Simulation summary

Within r2SCAN-D4//ωB97X-D3(BJ), dissociative electron attachment to gas-phase SiCl2(PH3) yielding SiCl(PH3)⁻ + Cl (remark: not checked against measurements; a ground state's spin is unsure) is found to have a thermodynamic threshold (T = 0 K) of 3.21 eV.

Within r2SCAN+rVV10, the reaction O-H* + Hf(OiPr)4 → O-Hf(OiPr)3* + iPrOH (Hf(OiPr)4 = tetraisopropoxohafnium) on methylated amorphous SiO2 as a model for SiOCH, with 2.8 Si–CH3 nm⁻² and 1.4 OH nm⁻² (slab cell with a surface area of 1.45 nm²) (remark: this method missed its lab check on barriers; one patch of a glass that a learned potential made; the slab may have a lower form) is found to have an activation barrier from the adsorbed state of 0.24 eV and a transition-state energy referenced to the reactants at infinite separation of -1.19 eV.

Within PBEsol on HSE06 geometries, Sb on Si's site next to interstitial C in diamond cubic Si [Fd-3m] (charge 0, spin 1/2, about Cs symmetry, nucleus: Si with 4 Si at 2.34 to 2.36 Å, 5.69 Å from the atom with the most spin, mean of 2 alike) is found to have an atomic spin population (Voronoi partitioning) of 0.011 electrons.

Within RPBE, the Σ5 (430)/(100)[001] asymmetric tilt grain boundary in CsCl-type NiAl (remark: not checked against measurements) is found to have a grain boundary energy per unit area of 1.107 J m-2.